Computed values

Cs2LiScSb2 (No. 72)
functional: r2SCAN+rVV10
conduction-band effective mass: 1.50 mₑ

Gd3Y5O12 (No. 1)
functional: r²SCAN
conduction-band effective mass: 0.66 mₑ

Li2PaSbO6 (R-3)
functional: r²SCAN
conduction-band effective mass: 39.00 mₑ

BaSm2ZnO5 (Pnma)
functional: r²SCAN
conduction-band effective mass: 1.20 mₑ

KEu2I5 (P21/c)
functional: r2SCAN+rVV10
conduction-band effective mass: 1.60 mₑ

SnV3O9 (Cc)
functional: r2SCAN+U
conduction-band effective mass: 1.60 mₑ

SmV2O6(IO3) (No. 57)
functional: r²SCAN
conduction-band effective mass: 4.90 mₑ

Li2NbOF5 (No. 5)
functional: r²SCAN
conduction-band effective mass: 24.00 mₑ

Li2Th(AsO4)2 (No. 14)
functional: r²SCAN
conduction-band effective mass: 0.60 mₑ

Li3PuS4 (P2/c)
functional: r²SCAN
conduction-band effective mass: 6.90 mₑ

K2Sc2TiS6 (No. 12)
functional: r²SCAN
conduction-band effective mass: 1.70 mₑ

Cs3Na2UCl9 (No. 164)
functional: r2SCAN+U
conduction-band effective mass: 29.00 mₑ